harmonic transition-state theory on optB88-vdW//rev-vdW-DF2 gives the ALD surface step NH₃* + O* → NH₂* + OH* on Ru(101̄5) with 8.9 nm⁻² of preadsorbed O (supercell area of 1.35 nm²) (remark: the same calculation in rev-vdW-DF2 missed its lab check on clean surfaces' barriers; the layer rearranges into a higher form than its reference, and a lower one may exist; the search may have missed a lower arrangement of the layer) a log10 of the forward rate constant in s⁻¹ at 200 °C, per site at unit coverages of 2.1, a log10 of the forward rate constant in s⁻¹ at 300 °C, per site at unit coverages of 4.1, a log10 of the forward rate constant in s⁻¹ at 400 °C, per site at unit coverages of 5.4 and a log10 of the reverse rate constant in s⁻¹ at 300 °C, per site at unit coverages of 2.1.
harmonic transition-state theory on RPBE//rev-vdW-DF2 gives MoOCl₄* + B* → MoOCl₃* + BCl* on Mo(321) (remark: a much lower path may exist; only an estimate, as no saddle converged; further bonds break past the saddle) a log10 of the forward rate constant in s⁻¹ at 200 °C, per site at unit coverages of -5.8, a log10 of the forward rate constant in s⁻¹ at 300 °C, per site at unit coverages of -2.6, a log10 of the forward rate constant in s⁻¹ at 400 °C, per site at unit coverages of -0.3 and a log10 of the reverse rate constant in s⁻¹ at 300 °C, per site at unit coverages of -11.2.